vanadium cobalt germanide (VCoGe) (Pnma) was studied in DFT-r2SCAN, where its volumetric mass density equals 7.79 g cm⁻³, its cohesion energy equals 4.70 eV per atom and its DOS at the Fermi level equals 0.249 per eV per atom. Within DFT-r2SCAN, LaTl7 (Fm-3m) is found to have a magnetization M of 0.0 Bohr magnetons per atom. Within DFT-HSE06, Na5InTe3 (Pnma) is found to have a computed smallest direct band-gap energy E<sub>g</sub>,dir of 2.38 eV and a computed band gap with SOC of 2.18 eV. BaBON (R3c) was studied in DFT-HSE06, where its computed band gap equals 4.1 eV. Within r2SCAN+rVV10, indium gallium arsenide (InGaAs<sub>2</sub>) (Pca2<sub>1</sub>) is found to have a computed band gap of 0.5 eV. Experiment gives Ga0.5In0.5As (alloy, F-43m) a band gap of 0.75 eV. Within DFT-r2SCAN, intermetallic TaNb (P4<sub>2</sub>/mmc) is found to have a modulus of elasticity in shear of 39 GPa and a Young's modulus of 110 GPa. rhodium cadmium zinc antimonide (Rh<sub>8</sub>CdZn<sub>7</sub>Sb<sub>8</sub>) (Fm-3m) was studied in RPBE, where its DFT-RPBE adsorption energy E<sub>ads</sub> of H equals -0.19 eV. Sc<sub>7</sub>SiS<sub>5</sub> (Cmcm) was studied in DFT-r2SCAN, where its V/N equals 18 Å^3/atom. Within r2SCAN+U, calcium chromium tantalum oxide (Ca<sub>12</sub>Cr<sub>11</sub>TaO<sub>48</sub>) (C222) is found to have a bulk modulus B<sub>0</sub> of 80 GPa. rubidium hafnium nitride (Rb<sub>2</sub>Hf<sub>6</sub>N<sub>9</sub>) (R-3) was studied in DFT-r2SCAN, where its magnetization M equals 0.0 Bohr magnetons per atom. The (102) face of iridium tin antimonide (Ir<sub>4</sub>SnSb<sub>3</sub>) (Pmm2) was studied in DFT-r2SCAN, where its surface energy γ equals 1.3 J/m². BaHfSe3 (Pnma) was studied in DFT-r2SCAN, where its magnetization M equals 0.0 Bohr magnetons per atom. Within DFT-r2SCAN, Hf<sub>5</sub>Ta<sub>2</sub>TlPbB<sub>10</sub> (P3m1) is found to have a modulus of elasticity in shear of 102 GPa and a Young's modulus of 248 GPa. CaAlB<sub>3</sub>O<sub>7</sub> (Cmme) was studied in DFT-HSE06, where its computed smallest direct band-gap energy E<sub>g</sub>,dir equals 7.28 eV, its volumetric mass density equals 3.46 g cm⁻³ and its E<sub>hull</sub> (compound itself excluded from the hull) equals 6 meV atom⁻¹. As measured, it has a density of 3.44 g/cm³ (johachidolite). iron boride (FeB<sub>2</sub>) (Pnma) was studied in DFT-r2SCAN, where its ΔH<sub>f</sub> equals 0.0 eV per atom. osmium beryllium germanide (OsBe<sub>4</sub>Ge) (F-43m) was studied in DFT-r2SCAN, where its V/N equals 10 Å^3/atom.